Simulation summary

We ran DFT (r2SCAN) on a threefold-coordinated Si atom with one dangling bond and three Si neighbours, near the interface between HfSiO4 and Si(001) (0.6 Å into the Si from interface 1, the upper (001) face of Si against HfSiO4, total charge 0, reaction: Si• + H2S → Si-SH + H) (remark: one path at one site in one model; a route with other bond changes is lower; the released atom ends up bonded, not free; an end point may not be fully relaxed; more than one step, with one saddle converged; not checked against measurements) and found that its activation energy for the reverse reaction, Ea,r is 0.37 eV.
When Au on Zn's site in MgZn7Se8 (F-43m) (an ordered alloy, on the 4b site with 4 Se neighbours at a mean 2.47 Å) is calculated with DFT (r2SCAN), the number of unpaired electrons (q = 0) is 1 and the number of unpaired electrons (q = -1) is 0.0.